DFT results

Crystal & Symmetry & Case & Theory & Remark & Result \\
\hline
sinoite (Si2N2O) & - & complex formed by Al substituting for Si and B substituting for Si, global-minimum configuration found for each charge state & DFT (r2SCAN) & not checked against measurements & relaxation volume (charge 0) -2.0 Å³ \\
zinc-blende InP & F-43m & Fe substituting for In, global-minimum configuration found for each charge state & hybrid DFT (HSE06) & - & relaxation volume (charge 0) -12.0 Å³; slope of the formation energy with tensile biaxial strain in the (001) plane (charge 0) 48 meV/%; slope of the formation energy with tensile strain under uniaxial stress along [110] (charge 0) 24 meV/% \\
diamond cubic Si & Fd-3m & complex formed by an Al substitutional and a S substitutional, global-minimum configuration found for each charge state & DFT (r2SCAN) & - & relaxation volume (charge +1, Fermi level at the valence band top) 3.8 Å³; relaxation volume (charge +1, Fermi level at the conduction band bottom) 1.0 Å³; slope of the formation energy with tensile biaxial strain in the (001) plane (charge +1, Fermi level at the valence band top) -29 meV/%; slope of the formation energy with tensile strain under uniaxial stress along [110] (charge +1, Fermi level at the valence band top, minimum over orientations) -17 meV/%; slope of the formation energy with tensile strain under uniaxial stress along [110] (charge +1, Fermi level at the valence band top, maximum over orientations) -10 meV/% \\
cubic Sc2O3 & - & interstitial K, minimum-energy geometry along the jump path & hybrid DFT (HSE06) & a rival form or path lies close; not checked against measurements & relaxation volume (charge +1, Fermi level at the valence band top) 16.6 Å³; relaxation volume (charge +1, Fermi level at the conduction band bottom) 17.9 Å³ \\
m-ZrO2 & - & complex formed by Cl substituting for O and Sc substituting for Zr, global-minimum configuration found for each charge state & hybrid DFT (HSE06) & not checked against measurements & relaxation volume (charge -1, Fermi level at the valence band top) 7.2 Å³; relaxation volume (charge -1, Fermi level at the conduction band bottom) 7.8 Å³ \\
Ge-I & - & complex formed by a Ga substitutional and a Sb substitutional, global-minimum configuration found for each charge state & hybrid DFT (HSE06) & - & relaxation volume (charge 0) 11.8 Å³; slope of the formation energy with tensile biaxial strain in the (001) plane (charge 0) -70 meV/%; slope of the formation energy with tensile strain under uniaxial stress along [110] (charge 0, minimum over orientations) -35 meV/%; slope of the formation energy with tensile strain under uniaxial stress along [110] (charge 0, maximum over orientations) -33 meV/% \\
HfO2 & Pca21 & Si on Hf's site next to Ta on Hf's site, in its lowest form at each charge & DFT (r2SCAN) & not checked against measurements & relaxation volume (charge -2, Fermi level at the valence band top) 5.6 Å³; relaxation volume (charge -2, Fermi level at the conduction band bottom) 2.0 Å³ \\
cubic CoSi2 & Fm-3m & added Sb atom, kick-out configuration on an Si site & DFT (r2SCAN) & probably only metastable against splitting into two defects & relaxation volume (192-site supercell) 24.3 Å³; distance from the defect atom to the nearest Co atom 2.38 Å; Bader charge of the Sb defect atom 0.22 e \\
cubic ZnS & - & interstitial Ag, minimum-energy geometry along the jump path & DFT (PBEsol) & a rival form or path lies close; not checked against measurements & relaxation volume (charge +1, Fermi level at the valence band top) 19.3 Å³; relaxation volume (charge +1, Fermi level at the conduction band bottom) 28.0 Å³ \\
theta-Al2O3 & - & complex formed by Y substituting for Al and an Al vacancy, minimum-energy geometry along the jump path & DFT (PBEsol) & a rival form or path lies close; not checked against measurements & relaxation volume (charge -3, Fermi level at the valence band top) 11.2 Å³; relaxation volume (charge -3, Fermi level at the conduction band bottom) -10.3 Å³ \\
fcc Ni & - & complex formed by a vanadium substitutional and a lattice vacancy, minimum-energy geometry along the jump path & RPBE & this method missed its lab check & relaxation volume -2.9 Å³ \\
wurtzite GaN & - & complex formed by Sc substituting for Ga and a N vacancy, global-minimum configuration found for each charge state & hybrid DFT (HSE06) & not checked against measurements & relaxation volume (charge 0) 2.4 Å³; slope of the formation energy with tensile biaxial strain in the (001) plane (charge 0) -90 meV/%; slope of the formation energy with tensile strain under uniaxial stress along [100] (charge 0, minimum over orientations) -60 meV/%; slope of the formation energy with tensile strain under uniaxial stress along [100] (charge 0, maximum over orientations) -14 meV/% \\